crystal, space group, functional, modulus of rigidity (G) [GPa], modulus of elasticity [GPa], Poisson's ratio σ, theoretical density [g/cc], B [GPa], A^U
VTeSe₄, No. 12, r²SCAN+rVV10, 19.3, 48.6, 0.26, 5.54, 27.2, 5.5
BaIrZnIn, No. 160, DFT (r2SCAN), 17.2, 46.9, 0.36, 8.09, 55.3, 0.53
Sc₆SbAs₂Te₃, No. 12, DFT (r2SCAN), 47.3, 117, 0.23, 5.36, 73.3, 0.48
CaZnZr₂N₄, No. 63, DFT (r2SCAN), 103, 255, 0.24, 5.59, 164, 0.34
K₃LuV₂O₈, No. 164, DFT (r2SCAN), 29.2, 73.7, 0.26, 3.89, 50.4, 1.8
Ru2CrAl, P4/mmm, DFT (r2SCAN), 144, 359, 0.25, 8.91, 235, 0.07
PtCu₂, No. 141, DFT (r2SCAN), 60.8, 165, 0.36, 13.9, 198, 1.9
SrSnV₂O₈, No. 15, DFT (r2SCAN), 33.6, 85.4, 0.27, 4.07, 55.9, 0.97